Simulation summary

[r²SCAN] MoV8 (I4/mmm): computed VBM–CBM gap = 0.0 eV
[PET-OMAD-S (machine-learned potential)] PtSiS(100) slab (Pca21), 5.8 Å film: surface energy per unit area = 0.7 J/m²
[r²SCAN+SOC] TiNb2Sn (P42/mmc), Zr substituting for Nb, 1 in 16 (remark: doubtful: it includes the strain energy of another functional's geometry): substitutional energy = -0.1 eV
[HSEsol] AlNiGe(110) slab (F-43m), 5.9 Å film (remark: doubtful: it includes the strain energy of another functional's geometry): surface energy per unit area = 1.7 J/m²
[r²SCAN] Hg7Se2Te5 (Cm): unit-cell edge length a = 7.919 Å, b lattice parameter = 4.571 Å, c lattice constant = 26.26 Å
[HISS] SrLaO4 (Cm), (010) surface, 6.1 Å film: computed VBM–CBM gap = 0.0 eV
[LDA] TaZrHfSi6 (P2): DOS near EF (about ±0.4 eV) = 0.294 states/eV per atom
[r²SCAN] Co2CrTi (P4/mmm) (remark: doubtful): unit-cell edge length a = 4.087 Å, c lattice constant = 2.971 Å
[BEEF-vdW] Y6Si2SbTe3 (P-1), neutral Si vacancy (VSi), 36-atom cell: DOS near EF (about ±0.4 eV) = 0.342 states/eV per atom
[LDA] Ga2NiIr2Zr3Mg (Amm2) (remark: doubtful: it includes the strain energy of another functional's geometry): formation energy from the elements = -0.7 eV/atom
[r²SCAN+SOC] WNb3C4(11-20) slab (R-3m), 7.8 Å film: electron work function = 3.9 eV
[HSE] InSbS4 (P2/m), ultrathin sheet, 3 layers: ionization energy = 7.0 eV
[HSE] T′-phase lanthanum cuprate, Ti-for-La substitution (TiLa), 1 in 10: DOS near EF (about ±0.4 eV) = 0.072 states/eV per atom
[GGA-PBEsol] AlMo2Ti3(101) slab (P4/mmm), 12.1 Å film: DOS near EF (about ±0.2 eV) = 1.078 states/eV per atom
[r²SCAN] Pd9TiMg2 (P4/mmm), neutral Ti on the Pd site (TiPd) (site 1 of 4), 48-atom cell: mean radial displacement of the defect's first coordination shell (positive outward) = -0.002 Å, largest atomic shift in the host crystal = 0.172 Å
[SOGGA] AuPdLaCa, (110)-oriented film, about 10 Å thick: DOS near EF (about ±0.2 eV) = 0.802 states/eV per atom
[HSE] D022 niobium trialuminide, Re-for-Nb substitution (ReNb), 1 in 9: DOS near EF (about ±0.4 eV) = 0.176 states/eV per atom
[r²SCAN] MgCa4(110) slab (I4/m), 6.8 Å film: mean nearest-neighbor separation = 3.419 Å, z_max − z_min of the slab's atomic positions = 4.838 Å, shortest interatomic contact = 3.386 Å
[HSE] Ba3Se2Po (P-3m1), (10-10) surface, 4.1 Å film: surface energy per unit area = 0.6 J/m²
[LDA] GaZn2Ti3(100) slab (Cmmm), 4.0 Å film (remark: doubtful: it includes the strain energy of another functional's geometry): surface energy per unit area = 2.0 J/m²
[mBEEF] AlZn7 (P-6m2), neutral Zn vacancy (VZn) (site 2 of 3), 48-atom cell, Zn-rich (remark: doubtful: it includes the strain energy of another functional's geometry): formation energy = 0.2 eV
[MACE-MPA-0 (machine-learned potential)] Cu5PtCo2 (Cmmm), neutral Pt on the Co site (PtCo) (next to 2 Co, 8 Cu and 2 Pt), 32-atom cell, from the pure elements: formation energy = -0.6 eV
[HSE06+D3(BJ)] SbAsSe4 (Cm): computed VBM–CBM gap = 1.2 eV
[HSE] CrCu2SiSe4 (Fmm2): total magnetic moment per atom = 0.5 μB/atom